When delta-molybdenum mononitride (P63mc) (partner: Mg(0001), face: (1 0 1)) is calculated with a learned potential, on a structure that it relaxed and DFT didn't, the work of adhesion to Mg(0001) by a learned potential, on a structure that it relaxed and DFT didn't is 2.42 J/m² and the wetting ratio with Mg(0001) by a learned potential, on a structure that it relaxed and DFT didn't is 1.88.

We ran a learned potential, on a structure that it relaxed and DFT didn't on Sc3GaN (Pm-3m) (partner: Mg(0001), face: (1 0 0)) and found that its work of adhesion to Mg(0001) by a learned potential, on a structure that it relaxed and DFT didn't is 1.38 J/m² and its wetting ratio with Mg(0001) by a learned potential, on a structure that it relaxed and DFT didn't is 1.07.

We ran a learned potential, on a structure that it relaxed and DFT didn't on B1 calcium oxide (partner: Mg(0001), face: (1 0 0)) and found that its work of adhesion to Mg(0001) by a learned potential, on a structure that it relaxed and DFT didn't is 0.49 J/m².